When CuW₂O₆ [Immm] is calculated with DFT (r2SCAN), the volume is 11.5 Å³ per atom. When FeTiAsSe₂ [C2/m] is calculated with r²SCAN+rVV10, the density is 5.97 g/cm³, the energy above competing phases is 141 meV/atom, the cohesive energy is 4.36 eV/atom and the states at Fermi level is 0.38 per eV per atom. We ran DFT (PBEsol) on Ti5Mn3C [P4/mmm] and found that its energy of formation is -0.37 eV per atom. We ran r²SCAN+U on Mn₂ThO₆ [P3̄1m] and found that its energy of formation is -2.68 eV per atom.